A15 V3Ir, +0.75% shear strain between [001] and [110] by GGA-PBEsol (remark: doubtful: the differences between the cells may be largely numerical noise or rounding; without LO-TO splitting) => highest zone-center phonon frequency 334 cm⁻¹
Ba2LaTaO6 (space group R-3), +2.4% uniaxial strain along [1-100] by HSE (remark: without LO-TO splitting) => highest zone-center phonon frequency 785 cm⁻¹
monoclinic BaSrMo2O8 (space group Pm), +1.6% biaxial strain in the (100) plane, other dimensions held by HSE => mean distance to the nearest neighbour 1.883 Å, shortest distance from Mo to its first shell of neighbours 1.732 Å, longest distance from Mo to its first shell of neighbours 1.786 Å
trigonal RbAgSiF6 (space group P312) by r²SCAN => volume 17.3 Å³ per atom
trigonal BaWF6 (space group P312) by GGA-PBEsol => volume 19.3 Å³ per atom
La2Rh3Ge (space group R-3m) by HSE (remark: doubtful: it includes the strain energy of another functional's geometry) => formation energy -1.00 eV per atom
tetragonal Ba2MnZn2As2O2 (space group I4/mmm), +1% biaxial strain in the (001) plane by GGA-PBEsol (remark: without LO-TO splitting) => highest zone-center phonon frequency 362 cm⁻¹
cubic Zr3Ga (space group Pm-3n) by MS-B86bl => volume 20.8 Å³ per atom